Computed values

LaPdAuSn<sub>2</sub> in P4/nmm, tetragonal, ε = +1.5% along [110], all other strain components zero by MVS -> density of states within about 0.2 eV of the Fermi energy 0.382 states/eV per atom
C8H12S4 in P-1 by r2SCAN+D3(BJ) -> G<sub>H</sub> 5.12 GPa, modulus of elasticity (Hill average) 13.15 GPa, Voigt-Reuss-Hill Poisson ratio ν<sub>VRH</sub> 0.285